(101)-oriented orthorhombic WRePt2 surface (Pmm2); r2SCAN; surface energy 2.65 J/m²
(100)-oriented tetragonal BaSrTi2O6 surface (P4/mmm); r2SCAN; surface energy 1.18 J/m²
CsNaF2 (Pnma), (103) surface; r2SCAN+rVV10; surface energy 0.45 J/m²
(010)-oriented monoclinic Li10SrLa4Al4SiO20 surface (Cm); r2SCAN; surface energy 1.39 J/m²
(010)-oriented monoclinic LuWO4 surface (P2/c); r2SCAN+U+rVV10; surface energy 1.20 J/m²
(0001)-oriented trigonal Hf16Ta4TlC16Sb8 surface (P-3m1); r2SCAN+rVV10; surface energy 0.19 J/m²
(101)-oriented tetragonal Pt12Ge5 surface (I4/m); r2SCAN; surface energy 1.16 J/m²
(001)-oriented triclinic SrCaYTaO6 surface (P-1), alternative termination; r2SCAN; surface energy 1.21 J/m²